DFT results

Calculations on Hf3SiGe2O12 (P2) with DFT-r2SCAN yield a calculated minimum vertical band gap of 4.921 eV.